Simulation summary

formula & space group & case & method & remark & result \\
\hline
Sc₃SeS₂ & Immm, no. 71 & - & DFT-LDA & doubtful: it includes the strain energy of another functional's geometry & E_f -2.1 eV per atom \\
Cu7GaAl4 & P-1 & (001) surface, 6.3 Å film & HSE & doubtful & DOS within ~0.2 eV of EF 0.294 states/eV per atom \\
CoCu2Al4 & - & (100) film, about 12 Å thick (on the ordered crystal's own axes), with Mg for the outermost Al & GGA-PBEsol & - & work function φ 3.7 eV \\
Ti₆CuGa₂ intermetallic & P-62m, no. 189 & Hf on the Ti site (Hf_{Ti}) (12-fold site), 1 in 18 & PET-OMat-S (machine-learned potential) & - & energy of substitution 0.1 eV \\
sillimanite (Al₂SiO₅) & Pnma, no. 62 & Fe on the Si site (Fe_{Si}), 1 in 4 & GGA-PBEsol & - & net spin magnetisation per cell 4 μB; maximum spin magnetic moment on a single atom 2.766 μB \\
SnZrS₃Se & Imm2, no. 44 & neutral S-on-Se antisite (S_{Se}), 24-atom cell, from the pure elements & HSE & doubtful: it includes the strain energy of another functional's geometry & formation enthalpy -0.2 eV \\
MgPd2Sb & Fm-3m & (110) surface, 6.8 Å film & WC & - & DOS within ~0.2 eV of EF 0.554 states/eV per atom \\
La₃Rh₂AgIn₃ intermetallic & P-62m, no. 189 & (10-10) surface, 19.6 Å film & r²SCAN & - & surface energy σ 1.0 J/m2 \\
Ba₂Sr₂Pd intermetallic & P4/mmm, no. 123 & neutral H at an interstitial site (Hᵢ), 30-atom cell & r²SCAN & - & largest displacement magnitude among host-lattice atoms 0.164 Å \\
PdNi₄Cu₄ intermetallic & I4/mmm, no. 139 & - & GGA-PBEsol & - & total magnetic moment per atom 0.1 Bohr magnetons per atom \\
CaPd7 & Fm-3m & - & r2SCAN+SOC & - & DOS within ~0.4 eV of EF 1.107 states/eV per atom \\
PdRb₂F₂Cl₂ & Pmm2, no. 25 & neutral Cl vacancy (V_{Cl}), 28-atom cell & r2SCAN+D3(BJ) & - & net spin magnetisation per cell 1 μB; maximum spin magnetic moment on a single atom 0.652 μB \\
SrAl2Te4 & Cccm & neutral Al-on-Te antisite (site 2 of 2), 28-atom cell & optB88-vdW & - & net spin magnetisation per cell 1 μB; maximum spin magnetic moment on a single atom 0.116 μB \\
RhPd₂In₆ intermetallic & P-3m1, no. 164 & (10-10) surface, 7.8 Å film & HSE & - & calculated VBM–CBM gap 0.0 eV \\
fergusonite LaNbO4 & C2/c & Sc substituting for La, 12.5% Sc & HSE & - & unit cell dimension a 7.292 Å; lattice parameter b 11.45 Å; c-axis lattice parameter 5.185 Å; average distance from the impurity site to the 8 nearest atoms 2.321 Å; volume change per atom -2.990 % \\
TaNO & I4₁md, no. 109 & - & SevenNet-l3i5 (machine-learned potential) & - & bulk modulus B 213 GPa \\